crystal; symmetry; method; result
CeMnO4; I-4m2; hybrid DFT (HSE06); calculated least direct gap 0.18 eV
monoclinic FeCaF₄; C2/c; r2SCAN+U; "electron density of states mass 2.5 m_e; effective density of conduction states at 300 K 1e+20 per cm³; distance to the next conduction band of its spin 0.08 eV; distance to the conduction bottom of the other spin 0.13 eV; hole mass 45 m_e; hole density of states mass 20 m_e"
tetragonal MnNi₂Ge; P4/mmm; DFT (r2SCAN); "shear modulus 70.4 GPa; Young's modulus 185 GPa; Poisson ratio 0.31; density 8.40 g/cm³; hydrostatic bulk modulus 162 GPa; universal anisotropy index 1.2"
Na2TiSb2S6; C2/m; DFT (r2SCAN); "mean Bader basin volume (Na) 9.6 Å³; mean Bader basin volume (Ti) 9.3 Å³; mean Bader basin volume (Sb) 19.3 Å³; mean Bader basin volume (S) 30.6 Å³"
hexagonal Ni₆TaTi; P6̄m2; DFT (r2SCAN); "plasma frequency 3.09 eV; rms Fermi velocity 3.21 ×10⁵ m/s; resistivity times mean free path 18.2 ×10⁻¹⁶ Ω m²; lowest plasma frequency 2.47 eV; highest plasma frequency 4.06 eV; resistivity times mean free path along best axis 9.31 ×10⁻¹⁶ Ω m²"
InClF2; P42/mnm; DFT (r2SCAN); mean electron mass 0.45 electron masses
orthorhombic CrNiCe₂S₅; Cmc2₁; DFT (r2SCAN); "nearest neighbours (Ni–S) 2.22 Å; nearest neighbours (Cr–S) 2.44 Å; nearest neighbours (Ce–S) 2.85 Å"
hexagonal Zn₆Pt₃La₂; P6̄2m; DFT (r2SCAN); "reflectance (450 nm) 54 %; reflectance (550 nm) 60 %; reflectance (633 nm) 65 %; reflectance (650 nm) 66 %"
Mn5Si3-type Y₅Si₃; -; DFT (r2SCAN); energy of formation -0.78 eV per atom
monoclinic CeCaLi₂Te₄; P2/m; r2SCAN+rVV10 shifted to the HSE06 gap; "refractive index at 589 nm (perpendicular to the ab plane) 3.71; refractive index at 589 nm (along b) 3.88; refractive index at 589 nm (along a) 4.03"
BaCaPd2In2; P-3m1; DFT (r2SCAN); "nearest neighbours (Pd–In) 2.79 Å; nearest neighbours (Ca–Pd) 3.12 Å; nearest neighbours (Ba–In) 3.70 Å"
orthorhombic LaLiGeO₄; Pbcn; DFT (r2SCAN); "electron density of states mass 0.58 m_e; effective density of conduction states at 300 K 1.1e+19 per cm³; distance to the next conduction band 0.30 eV; hole mass 4.5 m_e; hole density of states mass 4.1 m_e; effective density of valence states at 300 K 2.1e+20 per cm³"